formula & symmetry & method & shear modulus [GPa] & Young's modulus [GPa] \\
\hline
CdAl2SiSb4 & No. 121 & r²SCAN+rVV10 & 29 & 75 \\
FeAlGe & I4mm & r2SCAN & 84 & 209 \\
Ni2Pd3Be3 & No. 123 & r2SCAN & 84 & 219 \\
Fe7Co11 & No. 123 & r2SCAN & 121 & 303 \\
Sc5Th2Zr3C2N8 & No. 8 & r2SCAN & 116 & 285 \\
CaHo2MgSe4 & I4/mmm & r2SCAN & 42 & 106 \\
MgS & No. 75 & r2SCAN & 52 & 126 \\
Sc2Nb3Si4 & No. 92 & r2SCAN & 105 & 257 \\
HfTi2O6 & No. 70 & r2SCAN & 56 & 154 \\
MgNi & No. 63 & r2SCAN & 26 & 70 \\
AcI3 & P21/m & r²SCAN+rVV10 & 8 & 18 \\
NaSr2YCu2Zn2 & No. 187 & r²SCAN+rVV10 & 11 & 28 \\